DFT results

## wurtzite InSb, -2.4% [0001] uniaxial strain
HSE06 results
computed bandgap: 0.43 eV
expt.: unstrained InSb (zincblende, F-43m): band gap = 0.17 eV (300 K)

## trigonal Sc2CI2 [P-3m1], -1.5% biaxial (0001) strain at constant perpendicular cell length
vdW-DF3-opt1 results
computed bandgap: 0.00 eV

## hexagonal W2AlC [P63/mmc], [11-20]–[0001] shear strain: +3.38%
HSE06 results
computed bandgap: 0.00 eV

## cubic TbPtSb [F-43m]
LDA (VWN) results
computed bandgap: 0.00 eV

## orthorhombic Ru6In5P [Immm]
HSE06 results
computed bandgap: 0.00 eV

## rhombohedral PtZnPb2O6 [R3]
mTASK results
computed bandgap: 0.52 eV

## trigonal Pb3Zn3Se5Te [P3m1]
WC results
computed bandgap: 0.54 eV

## rhombohedral W2Ru5 [R-3m], +2.4% (0001) biaxial strain
HSE06 results
computed bandgap: 0.00 eV

## CaYB2S6 [R-3], at 2 GPa
PBEsol results
computed bandgap: 0.00 eV

## orthorhombic WMoIr2Co4 [Amm2]
HSE06 results
computed bandgap: 0.00 eV

## monoclinic Sr2SnS3 [C2/c]
B3LYP results
computed bandgap: 3.05 eV

## YAgSSe [P21], at 8 GPa
HSE06 results
computed bandgap: 1.78 eV

## rhombohedral SrGeCl6 [R-3m]
PBEsol results
computed bandgap: 1.68 eV

## InSc2Al4N7 [R3m], -2% biaxial strain in the (0001) plane
r²SCAN results
computed bandgap: 1.85 eV

## rhombohedral Mg2Mn2S3Se [R3m], keeping the Mg2Cd2S3Se lattice
HSE06 results
computed bandgap: 2.12 eV

## monoclinic TiHfZrTaSe8 [Cm], at p = 4 GPa
optB88-vdW results
computed bandgap: 0.00 eV

## AgC4P3 [Ima2]
B1WC results
computed bandgap: 0.63 eV

## orthorhombic MoRh2Co [Cmcm]
MN15-L results
remark: doubtful
computed bandgap: 0.00 eV

## Sc3GeN [Pm-3m]
HSE12 results
computed bandgap: 0.00 eV

## Sr2Lu2O5 [P4/mmm]
HISS results
computed bandgap: 4.44 eV

## cubic ReSTe [F-43m], +3% biaxial (111) strain at constant perpendicular cell length
HSE06 results
computed bandgap: 0.22 eV

## monoclinic PtC2O4 [P21/c]
r²SCAN+rVV10 results
computed bandgap: 1.50 eV

## In6PSb5 [Pmm2]
HSE06 results
computed bandgap: 0.18 eV

## tetragonal Cr2CoGe [P4/mmm]
PBEsol+SOC results
computed bandgap: 0.00 eV